First-principles data

trigonal BaAgAlF6 [P312], 1.5 GPa; MACE-MPA-0 (machine-learned potential); volume: 16.6 Å³/atom